IGZO (InGaZnO4) in #10, zinc-on-gallium antisite paired with an oxygen vacancy defect, Ga and Zn ordered in rows, charge 0, spin 1/2, on the O site with 2 Ga and 2 Zn at a mean 1.99 Å, about Cs symmetry, nucleus: Zn with 4 O at 1.97 to 2.12 Å, part of the defect, 3.35 Å from the atom with the most spin | r2SCAN on HSE06 geometries (remark: this charge is never the stable one; the isotropic part lacks core polarization) | isotropic ⁶⁷Zn hyperfine coupling a 57.6 MHz | axial ⁶⁷Zn hyperfine coupling b (A∥ = a + 2b) 3.63 MHz
wurtzite zinc oxide in #186, lead substitutional on zinc, charge +1, spin 1/2, about C3v symmetry, nucleus: Zn with 4 O at 1.96 to 2.02 Å, 5.19 Å from the atom with the most spin | r2SCAN on HSE06 geometries (remark: the isotropic part lacks core polarization) | isotropic ⁶⁷Zn hyperfine coupling a 0.86 MHz | axial ⁶⁷Zn hyperfine coupling b (A∥ = a + 2b) 0.23 MHz
antiferrodistortive STO, zinc substitutional on titanium, charge -1, spin 1/2, about C1 symmetry, nucleus: Zn with 6 O at 2.04 to 2.15 Å, part of the defect, 2.15 Å from the atom with the most spin | PBEsol on HSE06 geometries (remark: this charge is never the stable one; some of the distortion may be the host's own; the isotropic part lacks core polarization) | isotropic ⁶⁷Zn hyperfine coupling a -6.90 MHz | axial ⁶⁷Zn hyperfine coupling b (A∥ = a + 2b) 4.53 MHz